Simulation summary

2H-Ge, under biaxial strain of +2.4% in the (11-20) plane by r²SCAN → lowest Γ-point phonon frequency excluding acoustic modes (imaginary reported as negative) 61.48 cm^-1
tetragonal ZnCoMn2 in P4mm, #99 by r²SCAN → a 2.990 Å, lattice constant c 6.019 Å, mass density 7.225 g cm⁻³, mean nearest-neighbour (NN) spacing 2.527 Å, smallest first-neighbour distance of cobalt 2.460 Å, maximum first-shell Co–neighbour separation r_max 3.017 Å